Simulation summary

When a (1 1 0) slab of Ag1 Zn1 Zr4 (P4/mmm, tetragonal) (9.2-Å-thick slab) is calculated with hybrid DFT (HSE06), the work function φ is 4.11 eV.
We ran DFT-LDA on a nanosheet of ordered HfS₁.₅Te₀.₅ (Pm, monoclinic) (1 ML) (remark: doubtful) and found that its work function φ is 5.21 eV.